Simulation summary

| Crystal | Space group | Case | Theory | Result | observed |
|---|---|---|---|---|---|
| InGaN2 | R-3m | (10-10) surface, 4.6 Å film | PBE | nearest-neighbor distance averaged over all atoms 1.993 Å; slab thickness d between the centres of the outermost atoms 4.550 Å; shortest interatomic distance 1.794 Å | - |
| (10-10)-oriented platinum diantimonide surface | No. 164 | film thickness 10.4 Å | PBE | calculated bandgap energy 0.00 eV | bulk PtSb2 (Pa-3): band gap 0.1 eV |